Simulation summary

formula	space group	case	method	average displacement of first-nearest-neighbor atoms away from the defect site [angstrom]	maximum host-atom displacement [angstrom]
Ga4SrCsH4	P2/m, #10	neutral hydrogen vacancy (site 2 of 2), cell size N_atoms = 40	PBEsol	0.096	0.389